Formula & Symmetry & Method & Remark & Result \\
\hline
Ba₂RuSnO₆ & No. 123 & MACE-MPA-0 (machine-learned potential) & without LO-TO splitting & highest zone-center phonon frequency 615 cm-1 \\
PtSnS4 & C2/m & rVV10 & doubtful: it relaxed to a cell whose proportions differ from the given one's by over 8% & highest zone-centre vibration of the computed cell 319.6 cm⁻¹ \\
Nb₂RuNiSn₂ & No. 122 & r²SCAN & - & mean electron effective mass 0.71 m_e \\
MgBe₂Zn₂Te₅ & No. 160 & PET-OMAD-S (machine-learned potential) & without LO-TO splitting & highest zone-center phonon frequency 482 cm-1 \\